Simulation summary

marcasite-type FeP₂ in Pnnm, orthorhombic was studied in r2SCAN shifted to the HSE06 gap, where its calculated E_onset − Eg equals 0.49 eV, its threshold energy for direct absorption of 10 per micrometer equals 2.54 eV, its α_dir(589 nm) equals 2.7 per μm and its maximum theoretical PV efficiency for a 0.5-micrometer-thick absorber (direct absorption only) equals 15.2 %.
Within r2SCAN+rVV10 shifted to the HSE06 gap, Bi₂TeSeCl₂ in P3m1, trigonal is found to have a calculated E_onset − Eg of 0.25 eV, a threshold energy for direct absorption of 10 per micrometer of 2.79 eV, an α_dir(589 nm) of 1.1 per μm and a maximum theoretical PV efficiency for a 0.5-micrometer-thick absorber (direct absorption only) of 20.9 %.
AgCu₂TaSe₄ in P4̄2m, tetragonal was studied in r2SCAN+rVV10 shifted to the HSE06 gap, where its calculated E_onset − Eg equals 0.72 eV, its threshold energy for direct absorption of 10 per micrometer equals 3.14 eV, its α_dir(589 nm) equals 0.00 per μm and its maximum theoretical PV efficiency for a 0.5-micrometer-thick absorber (direct absorption only) equals 3.1 %.
Within r2SCAN shifted to the HSE06 gap, NpB₁₂H₁₂ in P1, triclinic is found to have a calculated E_onset − Eg of 0.02 eV, a threshold energy for direct absorption of 10 per micrometer of 3.13 eV, an α_dir(589 nm) of 4.6 per μm and a maximum theoretical PV efficiency for a 0.5-micrometer-thick absorber (direct absorption only) of 28.2 %.
RbKVCl6 in C2 was studied in r2SCAN+U+rVV10 shifted to the HSE06 gap, where its calculated E_onset − Eg equals 0.27 eV, its threshold energy for direct absorption of 10 per micrometer equals 3.41 eV, its α_dir(589 nm) equals 0.00 per μm and its maximum theoretical PV efficiency for a 0.5-micrometer-thick absorber (direct absorption only) equals 7.5 %.
Within r2SCAN+rVV10 shifted to the HSE06 gap, Pb4Bi2S7 in R-3m is found to have a calculated E_onset − Eg of 0.25 eV, a threshold energy for direct absorption of 10 per micrometer of 2.01 eV, an α_dir(589 nm) of 14 per μm and a maximum theoretical PV efficiency for a 0.5-micrometer-thick absorber (direct absorption only) of 27.0 %.
AcAgOSe in P4/nmm was studied in r2SCAN shifted to the HSE06 gap, where its calculated E_onset − Eg equals 0.05 eV, its threshold energy for direct absorption of 10 per micrometer equals 3.49 eV, its α_dir(589 nm) equals 1.8 per μm and its maximum theoretical PV efficiency for a 0.5-micrometer-thick absorber (direct absorption only) equals 21.4 %.
Within r2SCAN+rVV10 shifted to the HSE06 gap, BaCr₂Se₄ in Pmmn, orthorhombic is found to have a calculated E_onset − Eg of 0.22 eV, a threshold energy for direct absorption of 10 per micrometer of 2.20 eV, an α_dir(589 nm) of 6.6 per μm and a maximum theoretical PV efficiency for a 0.5-micrometer-thick absorber (direct absorption only) of 21.9 %.
K₂ZrRe₂N₆ in C2/m, monoclinic was studied in r2SCAN shifted to the HSE06 gap, where its calculated E_onset − Eg equals 0.85 eV, its threshold energy for direct absorption of 10 per micrometer equals 2.68 eV, its α_dir(589 nm) equals 0.44 per μm and its maximum theoretical PV efficiency for a 0.5-micrometer-thick absorber (direct absorption only) equals 10.7 %.
Within r2SCAN+U shifted to the HSE06 gap, ZnCoRhO4 in Imma is found to have a calculated E_onset − Eg of 0.39 eV, a threshold energy for direct absorption of 10 per micrometer of 3.11 eV, an α_dir(589 nm) of 0.00 per μm and a maximum theoretical PV efficiency for a 0.5-micrometer-thick absorber (direct absorption only) of 5.3 %.
Fr₂Te₅ in C2/m, monoclinic was studied in r2SCAN+rVV10 shifted to the HSE06 gap, where its calculated E_onset − Eg equals 0.15 eV, its threshold energy for direct absorption of 10 per micrometer equals 1.46 eV and its maximum theoretical PV efficiency for a 0.5-micrometer-thick absorber (direct absorption only) equals 28.0 %.
KCu2NbSe4 in Ama2 was studied in r2SCAN+rVV10 shifted to the HSE06 gap, where its calculated E_onset − Eg equals 0.23 eV, its threshold energy for direct absorption of 10 per micrometer equals 2.79 eV, its α_dir(589 nm) equals 0.00 per μm and its maximum theoretical PV efficiency for a 0.5-micrometer-thick absorber (direct absorption only) equals 12.8 %.
Within r2SCAN+rVV10 shifted to the HSE06 gap, In₂ZrSe₃ in P2₁/m, monoclinic is found to have a calculated E_onset − Eg of 0.15 eV, a threshold energy for direct absorption of 10 per micrometer of 1.70 eV, an α_dir(589 nm) of 46 per μm and a maximum theoretical PV efficiency for a 0.5-micrometer-thick absorber (direct absorption only) of 7.3 %.
Within r2SCAN+U+rVV10 shifted to the HSE06 gap, FeIrCl₆ in P3̄1c, trigonal is found to have a calculated E_onset − Eg of 0.06 eV, a threshold energy for direct absorption of 10 per micrometer of 2.11 eV, an α_dir(589 nm) of 9.7 per μm and a maximum theoretical PV efficiency for a 0.5-micrometer-thick absorber (direct absorption only) of 18.7 %.
Within r2SCAN shifted to the HSE06 gap, Rb2LaHgF8 in P-1 is found to have a calculated E_onset − Eg of 0.38 eV, a threshold energy for direct absorption of 10 per micrometer of 3.40 eV, an α_dir(589 nm) of 0.00 per μm and a maximum theoretical PV efficiency for a 0.5-micrometer-thick absorber (direct absorption only) of 8.8 %.
RbHgIrF₆ in P312, trigonal was studied in r2SCAN shifted to the HSE06 gap+SOC, where its calculated E_onset − Eg equals 0.16 eV and its threshold energy for direct absorption of 10 per micrometer equals 2.26 eV.
Ca₄NpN₄ in C2/m, monoclinic was studied in r2SCAN shifted to the HSE06 gap, where its calculated E_onset − Eg equals 0.12 eV, its threshold energy for direct absorption of 10 per micrometer equals 1.37 eV, its α_dir(589 nm) equals 18 per μm and its maximum theoretical PV efficiency for a 0.5-micrometer-thick absorber (direct absorption only) equals 28.9 %.
Within r2SCAN shifted to the HSE06 gap+SOC, In₂PoS₂ in I4₁md, tetragonal is found to have a calculated E_onset − Eg of 0.06 eV, a threshold energy for direct absorption of 10 per micrometer of 2.61 eV, an α_dir(589 nm) of 3.2 per μm and a maximum theoretical PV efficiency for a 0.5-micrometer-thick absorber (direct absorption only) of 25.0 %.
Within r2SCAN shifted to the HSE06 gap+SOC, Li₂TeI₆ in R3̄, rhombohedral is found to have a calculated E_onset − Eg of 0.06 eV, a threshold energy for direct absorption of 10 per micrometer of 2.26 eV, an α_dir(589 nm) of 0.00 per μm and a maximum theoretical PV efficiency for a 0.5-micrometer-thick absorber (direct absorption only) of 19.0 %.
RbNaTlBi in R3m, rhombohedral was studied in r2SCAN+rVV10 shifted to the HSE06 gap, where its calculated E_onset − Eg equals 0.40 eV, its threshold energy for direct absorption of 10 per micrometer equals 1.20 eV, its α_dir(589 nm) equals 37 per μm and its maximum theoretical PV efficiency for a 0.5-micrometer-thick absorber (direct absorption only) equals 17.2 %.
Cs₃Ce₃ThTe₈ in R3̄m, rhombohedral was studied in r2SCAN+rVV10 shifted to the HSE06 gap, where its calculated E_onset − Eg equals 0.06 eV, its threshold energy for direct absorption of 10 per micrometer equals 3.49 eV, its α_dir(589 nm) equals 0.00 per μm and its maximum theoretical PV efficiency for a 0.5-micrometer-thick absorber (direct absorption only) equals 8.2 %.
Cu₂CdGeTe₃S in Cm, monoclinic was studied in r2SCAN+rVV10 shifted to the HSE06 gap, where its calculated E_onset − Eg equals 0.18 eV, its threshold energy for direct absorption of 10 per micrometer equals 1.65 eV, its α_dir(589 nm) equals 31 per μm and its maximum theoretical PV efficiency for a 0.5-micrometer-thick absorber (direct absorption only) equals 22.1 %.
RhICl2 in C2/m was studied in r2SCAN+rVV10 shifted to the HSE06 gap, where its calculated E_onset − Eg equals 0.39 eV, its threshold energy for direct absorption of 10 per micrometer equals 2.84 eV, its α_dir(589 nm) equals 0.00 per μm and its maximum theoretical PV efficiency for a 0.5-micrometer-thick absorber (direct absorption only) equals 10.8 %.
Within r2SCAN shifted to the HSE06 gap, KTl2ReF8 in P2/m is found to have a calculated E_onset − Eg of 0.45 eV, a threshold energy for direct absorption of 10 per micrometer of 5.78 eV, an α_dir(589 nm) of 2.0 per μm and a maximum theoretical PV efficiency for a 0.5-micrometer-thick absorber (direct absorption only) of 15.7 %.
Within r2SCAN+rVV10 shifted to the HSE06 gap, Sr₂CeNpP₄ in P2/m, monoclinic is found to have a calculated E_onset − Eg of 0.08 eV, a threshold energy for direct absorption of 10 per micrometer of 1.19 eV, an α_dir(589 nm) of 38 per μm and a maximum theoretical PV efficiency for a 0.5-micrometer-thick absorber (direct absorption only) of 28.5 %.
Within r2SCAN+U shifted to the HSE06 gap, FeV(P₂O₇)₂ in P1, triclinic is found to have a calculated E_onset − Eg of 0.02 eV, a threshold energy for direct absorption of 10 per micrometer of 2.71 eV, an α_dir(589 nm) of 0.00 per μm and a maximum theoretical PV efficiency for a 0.5-micrometer-thick absorber (direct absorption only) of 13.9 %.
Ba3LaRu2O9 in P63/mmc was studied in r2SCAN shifted to the HSE06 gap, where its calculated E_onset − Eg equals 0.28 eV, its threshold energy for direct absorption of 10 per micrometer equals 1.97 eV, its α_dir(589 nm) equals 7.6 per μm and its maximum theoretical PV efficiency for a 0.5-micrometer-thick absorber (direct absorption only) equals 20.0 %.
Within r2SCAN+rVV10 shifted to the HSE06 gap, C₈H₁₀O₃ in P2₁, monoclinic is found to have a calculated E_onset − Eg of 0.50 eV, a threshold energy for direct absorption of 10 per micrometer of 4.20 eV, an α_dir(589 nm) of 0.00 per μm and a maximum theoretical PV efficiency for a 0.5-micrometer-thick absorber (direct absorption only) of 0.1 %.
Within r2SCAN shifted to the HSE06 gap+SOC, Y₃BiO₆ in Cmc2₁, orthorhombic is found to have a calculated E_onset − Eg of 0.05 eV, a threshold energy for direct absorption of 10 per micrometer of 3.19 eV, an α_dir(589 nm) of 0.00 per μm and a maximum theoretical PV efficiency for a 0.5-micrometer-thick absorber (direct absorption only) of 13.4 %.
Within r2SCAN+U shifted to the HSE06 gap, CaCoNpO6 in P-31c is found to have a calculated E_onset − Eg of 0.24 eV, a threshold energy for direct absorption of 10 per micrometer of 3.64 eV, an α_dir(589 nm) of 0.00 per μm and a maximum theoretical PV efficiency for a 0.5-micrometer-thick absorber (direct absorption only) of 7.6 %.
C₁₁H₁₁N₅O₇ in P1̄, triclinic was studied in r2SCAN+rVV10 shifted to the HSE06 gap, where its calculated E_onset − Eg equals 0.12 eV, its threshold energy for direct absorption of 10 per micrometer equals 2.80 eV, its α_dir(589 nm) equals 0.00 per μm and its maximum theoretical PV efficiency for a 0.5-micrometer-thick absorber (direct absorption only) equals 8.3 %.
Within r2SCAN shifted to the HSE06 gap, Cs₂AmO₄ in I4/mmm, tetragonal is found to have a calculated E_onset − Eg of 0.20 eV, a threshold energy for direct absorption of 10 per micrometer of 2.25 eV and a maximum theoretical PV efficiency for a 0.5-micrometer-thick absorber (direct absorption only) of 22.1 %.